Simulation summary

ScMg2BiO6 (R3)
functional: r²SCAN
Psp: 77.2 μC cm⁻²
switching energy barrier ΔE (upper limit): 107 meV/atom
upper limit on the depth of the polar energy well: 49.3 meV/atom
upper bound on the theoretical polarization switching field: 70.7 MV/cm
energy of the nonpolar reference structure relative to the polar phase: 49.3 meV/atom

orthorhombic silver indium disulfide
functional: r²SCAN
Psp: 54.4 μC cm⁻²
switching energy barrier ΔE (upper limit): 102 meV/atom
upper limit on the depth of the polar energy well: 102 meV/atom
upper bound on the theoretical polarization switching field: 29.8 MV/cm
energy of the nonpolar reference structure relative to the polar phase: 102 meV/atom